rhombohedral barium europium telluride BaEuTe2 in R-3m by DFT-PBE -> formation energy per atom -1.75 eV atom⁻¹
tetragonal lithium manganese antimonide Li3MnSb2 in P-4m2 by DFT (r2SCAN) -> formation energy per atom -0.53 eV atom⁻¹
hexagonal lithium osmium oxide LiOsO3 in P6_322 by DFT (r2SCAN) -> formation energy per atom -1.50 eV atom⁻¹
orthorhombic Cs2PdBr3Cl in Amm2 by r²SCAN+rVV10 -> formation energy per atom -1.45 eV atom⁻¹
tetragonal magnesium aluminum germanide MgAlGe in P4/nmm by DFT-PBE -> formation energy per atom -0.06 eV atom⁻¹
PaO2Cl in Cmcm by r²SCAN+rVV10 -> formation energy per atom -3.36 eV atom⁻¹
tetragonal calcium ruthenium arsenide CaRu2As2 in I4/mmm by DFT (r2SCAN) -> formation energy per atom -0.74 eV atom⁻¹
RbTlPbTe3 in Cmcm by r²SCAN+rVV10 -> formation energy per atom -0.58 eV atom⁻¹
rhombohedral lithium lanthanum iron oxide LiLa2FeO6 in R-3 by DFT-PBE -> formation energy per atom -2.51 eV atom⁻¹
hexagonal LaMn2Ni3 intermetallic in P6/mmm by DFT (r2SCAN) -> formation energy per atom -0.24 eV atom⁻¹
rhombohedral IrO(OH) in R3m by r²SCAN+rVV10 -> formation energy per atom -0.80 eV atom⁻¹
monoclinic Sc2Co6Zn11 intermetallic in Cm by DFT-PBEsol -> formation energy per atom -0.15 eV atom⁻¹